First-principles data

At the RPBE//r2SCAN+rVV10 level, the reaction Al(Me2amd)3* → Al vacancy + Al(Me2amd)3(g) (Me2amd = N,N'-dimethylacetamidinate) at a top Al atom (originally bonded to 2 O and 2 F) on a-Al2O3 surface, F surface density 7.2 nm⁻² (surface area of 1.11 nm² per cell) (remark: not checked against measurements; crowded by its periodic images; one patch of a glass that a learned potential made; the surface is metastable, as it has a lower form) shows an E_des of the etch product of -0.20 eV.

At the PBE0-D3(BJ)//ωB97X-D3(BJ) level, the gas-phase dissociation ZrCl(NH2) → ZrCl + NH2 (remark: not checked against measurements; a ground state's spin is unsure) shows a dissociation energy at 0 K of 4.34 eV.